Computed values

the ordered Mg0.25Cd0.25Zn0.5O (100) surface in I-4m2 (d_slab = 4.4 Å) was studied in HSEsol, where its electron affinity equals 3.40 eV.

the Ga1 N1 Sr1 (100) surface in P4/nmm (d_slab = 3.8 Å) was studied in r2SCAN meta-GGA, where its electron affinity equals 1.50 eV.

Within r2SCAN meta-GGA, the ordered LiBa0.5Sr0.5Bi (11-20) surface in P-3m1 (d_slab = 7.4 Å) is found to have an electron affinity of 2.81 eV.

Within r2SCAN meta-GGA, the Ag2 Ge1 K2 Se4 (010) surface in Fddd (d_slab = 10.2 Å) is found to have an electron affinity of 3.50 eV.

Within DFT (PBEsol), the Fe1 Li1 O6 Sn2 (001) surface in C2/c (d_slab = 11.0 Å) (remark: not the ground state) is found to have an electron affinity of 5.93 eV.

Within rVV10, a freestanding sheet of Pt1 S1 Se1 in R-3m (layer number N = 1) (remark: doubtful) is found to have an electron affinity of 4.32 eV.

Within DFT (PBEsol), the neutral Vac_F defect (site 1 of 3) in a sheet of F8 Mg1 Sb2 (supercell of 33 atoms) is found to have an electron affinity of 3.00 eV.

Within r2SCAN meta-GGA, the N3 Sc1 Y2 (010) surface in Immm (d_slab = 9.5 Å) is found to have an electron affinity of 2.72 eV.